Crystal; Symmetry; System; Functional; r2SCAN-calculated hydrogen adsorption energy ΔE_H [eV]; r2SCAN-calculated sulfur adsorption energy ΔE_S [eV]; E_ads(H) − E_ads(S) (r2SCAN) [eV]
Bi₂InRh₂ (112̄0); P3̄m1, no. 164; slab: large; r²SCAN; -0.28; -0.86; 0.58